First-principles data

a free-standing (100) film of 6 cation layers cut from polar orthorhombic (Pca21) HfO2, polar axis c, in-plane lattice relaxed, with areas as cut, bare | r2SCAN+rVV10 (remark: not checked against measurements; the film left that phase as it relaxed, and what it became depends on the search) | layer-averaged cation Bader charge (cation layer 1 from the surface, mean of top and bottom) 2.60 e | layer-averaged cation Bader charge (cation layer 2 from the surface, mean of top and bottom) 2.64 e | layer-averaged cation Bader charge (cation layer 3 from the surface, mean of top and bottom) 2.65 e
freestanding ZrO2 membrane with (011) faces and 8 cation layers, derived from the polar oIII polymorph (Pca2_1), polarization along c, H2O adsorbed on both sides, 2 per side per 38 Å² surface cell | r2SCAN+rVV10 (remark: not checked against measurements; it may have no barrier to the lower form; only metastable) | layer-averaged cation Bader charge (cation layer 1, numbered from the positive face of the polarisation) 2.65 e | layer-averaged cation Bader charge (cation layer 2, numbered from the positive face of the polarisation) 2.68 e | layer-averaged cation Bader charge (cation layer 3, numbered from the positive face of the polarisation) 2.67 e | layer-averaged cation Bader charge (cation layer 4, numbered from the positive face of the polarisation) 2.68 e | layer-averaged cation Bader charge (cation layer 5, numbered from the positive face of the polarisation) 2.68 e | layer-averaged cation Bader charge (cation layer 6, numbered from the positive face of the polarisation) 2.68 e
freestanding Hf0.5Zr0.5O2 membrane with (001) faces and 6 cation layers, derived from the monoclinic P21/c polymorph, alternately stacked Hf and Zr planes, 2 F replacing one O at a coverage of 1 substitution(s) per 27 Å² cell on each face | r2SCAN+rVV10 (remark: not checked against measurements) | mean cation Bader charge QB in cation layer 1 from the higher-vacuum-level side 2.69 e | mean cation Bader charge QB in cation layer 2 from the higher-vacuum-level side 2.66 e | mean cation Bader charge QB in cation layer 3 from the higher-vacuum-level side 2.66 e | mean cation Bader charge QB in cation layer 4 from the higher-vacuum-level side 2.66 e | mean cation Bader charge QB in cation layer 5 from the higher-vacuum-level side 2.66 e | mean cation Bader charge QB in cation layer 6 from the higher-vacuum-level side 2.68 e